Within r²SCAN + spin-orbit coupling, free holes in GeS (space group P21/m) (remark: The undoped crystal's own electrons and holes change the coefficient by 10 μV/K or more up to 10¹⁹ per cm³ at 600 K and up to 10¹⁹ at 900 K, and the second set's often at heavier doping and lower temperature too. Those values hang on the gap, and on giving electrons and holes the same relaxation time. r2SCAN usually makes a gap too narrow. HSE06 gives these bands a gap of 0.47 eV) is found to have a Seebeck coefficient at 300 K (doping 1e+18 per cm³) of 368 μV/K, a Seebeck coefficient at 300 K (doping 1e+19 per cm³) of 186 μV/K, a Seebeck coefficient at 300 K (doping 1e+20 per cm³) of 64 μV/K and a Seebeck coefficient at 300 K (doping 1e+21 per cm³) of 62 μV/K.

Within HSE06 + spin-orbit coupling, free holes in MgGa2Se2S2 (space group R-3m) is found to have a Seebeck coefficient at 300 K (doping 1e+18 per cm³) of 621 μV/K, a Seebeck coefficient at 300 K (doping 1e+19 per cm³) of 425 μV/K, a Seebeck coefficient at 300 K (doping 1e+20 per cm³) of 247 μV/K and a Seebeck coefficient at 300 K (doping 1e+21 per cm³) of 96 μV/K.

Electron carriers in Na2BeB2O5 (space group C2/c) was studied in HSE06 + spin-orbit coupling, where its Seebeck coefficient at 300 K (doping 1e+18 per cm³) equals -419 μV/K, its Seebeck coefficient at 300 K (doping 1e+19 per cm³) equals -227 μV/K and its Seebeck coefficient at 300 K (doping 1e+20 per cm³) equals -76 μV/K.

Electron carriers in x-Ca2SiO4 (space group P21/c) was studied in r²SCAN + spin-orbit coupling, where its Seebeck coefficient at 300 K (doping 1e+18 per cm³) equals -408 μV/K, its Seebeck coefficient at 300 K (doping 1e+19 per cm³) equals -217 μV/K and its Seebeck coefficient at 300 K (doping 1e+20 per cm³) equals -70 μV/K.

Within HSE06 + spin-orbit coupling, free holes in double perovskite Ca2TiSiO6 is found to have a Seebeck coefficient at 300 K (doping 1e+18 per cm³) of 688 μV/K, a Seebeck coefficient at 300 K (doping 1e+19 per cm³) of 490 μV/K, a Seebeck coefficient at 300 K (doping 1e+20 per cm³) of 296 μV/K and a Seebeck coefficient at 300 K (doping 1e+21 per cm³) of 131 μV/K.

Within r²SCAN + spin-orbit coupling, free holes in Cu2HgIn2S5 (space group Cm) (remark: The undoped crystal's own electrons and holes change the coefficient by 10 μV/K or more up to 10¹⁹ per cm³ at 300 K, up to 10²⁰ at 600 K and up to 10²⁰ at 900 K, and the second set's often at heavier doping and lower temperature too. Those values, of which some even have their sign reversed, hang on the gap, and on giving electrons and holes the same relaxation time. r2SCAN usually makes a gap too narrow. HSE06 gives these bands a gap of 0.75 eV) is found to have a Seebeck coefficient at 300 K (doping 1e+18 per cm³) of -25 μV/K, a Seebeck coefficient at 300 K (doping 1e+19 per cm³) of 114 μV/K, a Seebeck coefficient at 300 K (doping 1e+20 per cm³) of 122 μV/K and a Seebeck coefficient at 300 K (doping 1e+21 per cm³) of 44 μV/K.

Holes in AgZn2AlTe4 (space group I-42m) was studied in r²SCAN + spin-orbit coupling, where its Seebeck coefficient at 300 K (doping 1e+18 per cm³) equals 448 μV/K, its Seebeck coefficient at 300 K (doping 1e+19 per cm³) equals 263 μV/K, its Seebeck coefficient at 300 K (doping 1e+20 per cm³) equals 112 μV/K and its Seebeck coefficient at 300 K (doping 1e+21 per cm³) equals 36 μV/K.

Free holes in YSc2N3 (space group P-3m1) was studied in HSE06 + spin-orbit coupling, where its Seebeck coefficient at 300 K (doping 1e+18 per cm³) equals 460 μV/K, its Seebeck coefficient at 300 K (doping 1e+19 per cm³) equals 274 μV/K, its Seebeck coefficient at 300 K (doping 1e+20 per cm³) equals 128 μV/K and its Seebeck coefficient at 300 K (doping 1e+21 per cm³) equals 37 μV/K.